When a neutral La-on-Ga antisite (4-fold site) in La2Ir4CuGa3 (P-4m2) (30-atom cell, from the pure elements) is calculated with N12 (remark: doubtful: it includes the strain energy of another functional's geometry), the formation energy is 0.67 eV.
When tetragonal Nb5Ru3(110) surface (P4/mmm) (9.0 Å film) is calculated with DFT-PBEsol, the work function is 4.31 eV.